ruthenium tetraboride in Pnnm / PBE / first-shell B bond distance (max.) 2.228 angstrom
ferruccite (NaBF4) in Cmcm, +1% biaxial strain in the (001) plane / PBE / first-shell B bond distance (max.) 1.421 angstrom / out-of-plane strain ε⊥ for the (001) orientation -0.307 %
GaB5N3Sb3 in C2, at 1.5 GPa / PBE+D3(BJ) / first-shell B bond distance (max.) 1.532 angstrom / volume change -5.331 %
iron monoboride in Pnma, biaxially strained by -1% in the (001) plane / PBEsol / first-shell B bond distance (max.) 1.785 angstrom / out-of-plane strain ε⊥ for the (001) orientation 0.847 %
Al3As8B5 in Pm, external pressure of 2 GPa / rev-vdW-DF2 / first-shell B bond distance (max.) 2.152 angstrom / volume change -3.323 %
AlB3N4 in Pmm2, external pressure of 2 GPa / PBE+D3(BJ) / first-shell B bond distance (max.) 1.576 angstrom / volume change -5.458 %
AlAs2B4N3 in Cm, external pressure of 1 GPa / r²SCAN+D3(BJ) / first-shell B bond distance (max.) 1.517 angstrom / volume change -3.233 %
As4BIn3 in Pm, +3% uniaxial strain parallel to [010] / PBE / first-shell B bond distance (max.) 2.419 angstrom / mean ε_trans -0.716 %